Simulation summary

OH-terminated amorphous HfO2 (6.7 OH nm⁻²), reaction O-H* + Hf(NMe2)4 → O-Hf(NMe2)3* + HNMe2 (Hf(NMe2)4 = tetrakis(dimethylamido)hafnium) at a full inhibitor layer of butanoic acid (bound by nPrCOOH + OH* → C4H7O2* + H2O; 5.0 per nm²), 1.19 nm² supercell, gas pressure 10 Pa
functional: transition-state theory on rev-vdW-DF2//r²SCAN+rVV10
remark: not checked against measurements; from a constrained structure, not a true saddle; one patch of a glass that a learned potential made; with estimated vibrations
common logarithm of the forward reaction rate coefficient (per second, from the adsorbed state) at 250 °C: -50.4

OH-terminated amorphous Al2O3 (7.2 OH nm⁻²), diethylzinc adsorbed on a full inhibitor layer of aniline (bound by aniline + OH* → C6H6N* + H2O; 4.5 per nm²), less one molecule per cell,, 1.11 nm² supercell, gas pressure 10 Pa
functional: transition-state theory on optB88-vdW//r²SCAN+rVV10
remark: not checked against measurements; crowded by its periodic images; one patch of a glass that a learned potential made; the slab has a lower form; with estimated vibrations
log10(equilibrium coverage) of the molecularly adsorbed species at 250 °C, as a fraction of sites and with reactions neglected: -7.0

amorphous MoO3 with 4.1 OH per nm² (a model of molybdenum's native oxide), reaction O-H* + MoCl5 → O-MoCl4* + HCl at a full inhibitor layer of (dimethylamino)trimethylsilane (bound by SiMe3(NMe2) + H* → SiC3H9* + C2H7N; 2.7 per nm²), 1.46 nm² cell, gas at 10 Pa
functional: transition-state theory on r²SCAN+rVV10
remark: not checked against measurements; a surface atom is drawn up, over an unknown barrier; from a constrained structure, not a true saddle; may be too low, as electrons probably enter the slab's coarsely sampled conduction band; one patch of a glass that a learned potential made; the true top may be higher; with estimated vibrations
Arrhenius Ea of the reaction from the adsorbed state at 400 °C: 0.24 eV
log10 of the forward prefactor in s⁻¹ at 400 °C, with the adsorbed state as the initial state: 13.2
common logarithm of the forward reaction rate coefficient (per second, from the adsorbed state) at 400 °C: 11.4
log10 of the reactive uptake coefficient at 400 °C: -1.8

bare Ru(0001) versus amorphous HfO2 with 6.7 OH per nm², initial uptake of methoxo(methyl)bis(methylcyclopentadienyl)hafnium with no inhibitor, precursor at 10 Pa
functional: transition-state theory on rev-vdW-DF2//r²SCAN+rVV10 (no better than guessing on published processes)
remark: this method missed its lab check on sticking probabilities; first steps on ideal surfaces, not a film's selectivity; one patch of a glass that a learned potential made; this approach missed its lab check on selectivity; uptake on HfO2 may be too low; uptake on Ru(0001) may be too high
log10 of the Ru(0001)/HfO2 uptake rate ratio at 150 °C: 3.9
log10 of the Ru(0001)/HfO2 uptake rate ratio at 250 °C: 4.4
log10 of the Ru(0001)/HfO2 uptake rate ratio at 350 °C: 4.9